Simulation summary

r2SCAN, from the Fermi surface run on HfMo7 (C2/m) finished: mean plasma frequency = 6.18 eV
r2SCAN, from the Fermi surface run on Y3Ni2Cu9 (Immm) finished: mean plasma frequency = 3.75 eV
r2SCAN, from the Fermi surface run on TaMnAl (Cmcm) finished: mean plasma frequency = 1.83 eV
r2SCAN, from the Fermi surface run on TmHfN2 (R-3m) finished: mean plasma frequency = 6.54 eV
r2SCAN, from the Fermi surface run on PaNi (Cmcm) finished: mean plasma frequency = 4.93 eV
r2SCAN, from the Fermi surface run on L12 ZrIr3 (Pm-3m) finished: mean plasma frequency = 6.13 eV
r2SCAN, from the Fermi surface run on Fe5Co3 (Im-3m) finished: mean plasma frequency = 6.13 eV
r2SCAN, from the Fermi surface run on manganese aluminum (Pmma) finished: mean plasma frequency = 2.90 eV